[r2SCAN] Bi6CrO12 (R-3): electron band mass = 1.50 mₑ
[r2SCAN] cubic ScCoRhSn (F-43m): L* = 74, colour parameter a* = -6, colour coordinate b* = 5, C* value in CIELAB color space = 8
[r2SCAN] orthorhombic CaNiPt (Imma): elastic stiffness C11 = 190 GPa, elastic stiffness C12 = 77.8 GPa, elastic stiffness C13 = 97.7 GPa, elastic stiffness C22 = 235 GPa, elastic stiffness C23 = 93.2 GPa, elastic stiffness C33 = 183 GPa
[r2SCAN] hexagonal Ta3VS6 (P6_322): enthalpy of formation = -1.35 eV per atom